the aqueous cleavage of the Si-O bond of SiF3-OSiH3 (a cluster model of SiO2) by water (helped by H3PO4), 3 further explicit waters, etchant at 1 mol/L, associative path by ωB97M-V/C-PCM//B3LYP-D4 (remark: this method missed its lab check) → Gibbs energy barrier at 25 °C (largest rise from the reactants or any minimum reached first) 52.2 kJ/mol, log10 of the Eyring rate per bond in s⁻¹ (25 °C, 1 mol/L of etchant) 3.6